Calculated properties

Crystal	Symmetry	System	Theory	Remark	Result
Gd2MoO3(SeO3)3	P-1, No. 2	calculated at 300 K	DFT (r2SCAN)	-	lattice contribution to the thermal conductivity along a within one grain of size 100 nm 2.6 W/(m K); lattice thermal conductivity along the b axis within a single 100 nm grain 2.5 W/(m K); phonon thermal conductivity in the c direction inside one 100 nm grain 1.8 W/(m K)
thulium pentaphosphide	P2_1/m, No. 11	-	hybrid DFT (HSE06)	-	Seebeck coefficient α at 600 K without doping -198 μV/K; Seebeck coefficient α at 900 K without doping -188 μV/K
Cu(NO3)2	Pmn21	-	r²SCAN and HSE06	signs depend on the cell's orientation	e15 0.02 C/m²; e24 -0.10 C/m²; e31 0.01 C/m²; e32 -0.20 C/m²; e33 -0.08 C/m²
Ca2TeO5	C2/c	holes	HSE06 with spin–orbit coupling	-	(PF/τ)_max (300 K) 8.1 ×10¹⁰ W/(m K² s); (PF/τ)_max (600 K) 23 ×10¹⁰ W/(m K² s); (PF/τ)_max (900 K) 33 ×10¹⁰ W/(m K² s)